DFT results

r2SCAN ΔSCF gives an In atom (neighbours O at 2.04, 2.08, 2.18, 2.22 and 2.28 Å; nearest metal Zn at 3.14 Å; 2.27 Å from the defect) at an O vacancy (charge +2; the missing O was bonded to 4 In; nearest metals In at 2.3 Å, In at 2.4 Å, In at 2.5 Å, In at 2.6 Å and Ga at 3.5 Å) in amorphous phase of In-Ga-Zn-O with 3:1:2 cation stoichiometry (remark: not checked against measurements; a learned potential made the glass; without the cell's charged background, about 0.2 eV higher per unit of positive charge) a core-level In 3d binding-energy shift (relative to its element's mean in the defect-free film) of 0.57 eV.